At the r²SCAN+D3(BJ) level, a neutral Bi monovacancy (VBi) (site 1 of 2) in InBi₄Se₇ [P-3m1] (simulation box of 36 atoms) shows a mean outward shift of the defect site's first shell of neighbours of 0.136 Å and a largest shift of a host atom of 0.301 Å.
According to DFT-HSE06, a neutral Y-on-Ga antisite in YGa2AlN4 [Pmm2] (32-atom cell) has a mean outward shift of the defect site's first shell of neighbours of 0.223 Å and a largest shift of a host atom of 0.312 Å.
According to DFT-r2SCAN, a neutral Al monovacancy (VAl) (site 1 of 2) in Sc₂Al₃N₅ [Imm2] (simulation box of 50 atoms) has a mean outward shift of the defect site's first shell of neighbours of 0.255 Å and a largest shift of a host atom of 0.315 Å.
At the r²SCAN+D3(BJ) level, a neutral Se monovacancy (VSe) (site 4 of 4) in Zr₅S₂Se₈ [C2/m] (simulation box of 30 atoms) shows a mean outward shift of the defect site's first shell of neighbours of 0.363 Å and a largest shift of a host atom of 0.407 Å.
According to DFT-r2SCAN, a neutral Cd vacancy in Rb2CdZn2S4 [C2/m] (36-atom cell) has a mean outward shift of the defect site's first shell of neighbours of 0.178 Å and a largest shift of a host atom of 0.241 Å.
According to DFT-r2SCAN, neutral antisite Au on the Rh sublattice (AuRh) in Mg₄RhPd₂Au [R-3m] (simulation box of 32 atoms) has a mean outward shift of the defect site's first shell of neighbours of 0.059 Å and a largest shift of a host atom of 0.067 Å.
At the DFT-PBEsol level, a neutral O vacancy (site 1 of 4) in NaNpCO5 [Pmn21] (32-atom cell) shows a mean outward shift of the defect site's first shell of neighbours of -0.209 Å and a largest shift of a host atom of 0.209 Å.
According to DFT-r2SCAN, a neutral Fe monovacancy (v(Fe)) in VMnFeCo [F-43m] (simulation box of 32 atoms) (remark: doubtful) has a mean outward shift of the defect site's first shell of neighbours of 0.000 Å and a largest shift of a host atom of 0.054 Å.
According to DFT-r2SCAN, neutral antisite Ti on the Nb sublattice (TiNb) in TiNbCSn [P-3m1] (simulation box of 32 atoms) has a mean outward shift of the defect site's first shell of neighbours of -0.042 Å and a largest shift of a host atom of 0.042 Å.
According to DFT-r2SCAN, neutral antisite Cu on the Se sublattice (CuSe) in Cs₄KCuO₂Se [P4/mmm] (simulation box of 36 atoms) has a mean outward shift of the defect site's first shell of neighbours of 0.125 Å and a largest shift of a host atom of 0.155 Å.
According to r²SCAN+D3(BJ), a neutral I monovacancy (VI) in NbCl₂BrI [Immm] (simulation box of 30 atoms) has a mean outward shift of the defect site's first shell of neighbours of 0.226 Å and a largest shift of a host atom of 0.457 Å.
According to DFT-r2SCAN, a neutral Sc vacancy (site 3 of 3) in Sc6AlN7 [C2/m] (42-atom cell) has a mean outward shift of the defect site's first shell of neighbours of 0.150 Å and a largest shift of a host atom of 0.217 Å.
According to DFT-r2SCAN, a neutral Sn monovacancy (VSn) (site 6 of 8) in Au₃Cu₅Sn₈ [P3m1] (simulation box of 48 atoms) has a mean outward shift of the defect site's first shell of neighbours of -0.022 Å and a largest shift of a host atom of 0.100 Å.
According to DFT-r2SCAN, a neutral Pt monovacancy (VPt) (next to 4 Al and 4 Cu) in Pt₄Cu₃Al₃ [P3m1] (simulation box of 30 atoms) has a mean outward shift of the defect site's first shell of neighbours of -0.081 Å and a largest shift of a host atom of 0.281 Å.
According to DFT-r2SCAN, neutral antisite Zr on the Hf sublattice (ZrHf) in HfZrCGe [P-6m2] (simulation box of 32 atoms) has a mean outward shift of the defect site's first shell of neighbours of 0.019 Å and a largest shift of a host atom of 0.037 Å.
At the DFT-r2SCAN level, a neutral Ni vacancy (4-fold site) in Ni2HfGe2 [P4/nmm] (40-atom cell) shows a mean outward shift of the defect site's first shell of neighbours of -0.190 Å and a largest shift of a host atom of 0.190 Å.